Calculations on Zr-site Ta neighboring Zr-site Y (Ta_{Zr}–Y_{Zr}) in monoclinic zirconium oxide in P21/c, no. 14 (charge -1, spin 1/2, about C1 symmetry, nucleus: Zr with 7 O at 2.07 to 2.26 Å, 3.46 Å from the atom with the most spin) with r²SCAN on HSE06 geometries (remark: hardly checked against measurements for such a metal; the isotropic part lacks core polarization; in a test radical the isotropic part was over 25% off the all-electron value) yield an axial hyperfine parameter b of ⁹¹Zr (defined by A∥ = a + 2b) of -0.80 MHz. With DD-PBE0 on HSE06 geometries, we obtain for Mg on Hf's site next to a vacancy of O in HfZrO4 in Pc (polar orthorhombic phase, Hf and Zr in alternate (001) planes, charge -1, spin 1/2, on the O site with 2 Hf and 1 Zr at a mean 2.11 Å, about C1 symmetry, nucleus: Zr with 6 O at 2.02 to 2.23 Å, with the most spin) (remark: the isotropic part lacks core polarization) an axial hyperfine parameter b of ⁹¹Zr (defined by A∥ = a + 2b) of -12.0 MHz.